Simulation summary

- amorphous InGaZnO4 of low density (4.75 g/cm³), In atom (neighbours O at 2.06, 2.09, 2.09, 2.14 and 2.29 Å; nearest metal Ga at 2.94 Å; 2.35 Å from the defect) at an O vacancy (charge +2; the missing O was bonded to 3 In; nearest metals In at 2.3 Å, In at 2.5 Å, In at 2.7 Å, Ga at 3.2 Å and Ga at 3.6 Å): LAK on r2SCAN geometries (remark: such values missed their lab check, which had only other elements; a learned potential made the glass) ¹¹⁵In nuclear quadrupole coupling constant (C_Q) 171 MHz, electric-field-gradient (EFG) asymmetry η 0.81